Zr2CuAuIn [Cmmm]
functional: PBEsol
cell volume per atom: 18.8 Å³/atom